First-principles data

Zr3CuAu5Al3 (space group Imm2) by PET-OMat-S (machine-learned potential) -> volume 17.9 Å3/atom
Ti2W7 (space group P-3m1) by MACE-MPA-0 (machine-learned potential) -> heat of formation -0.09 eV per atom